When C6H18SSi2 in C2/c (6 GPa) is calculated with HSE06+D3 (remark: doubtful), the hole mass (harmonic mean over directions) is 2.823 m_e.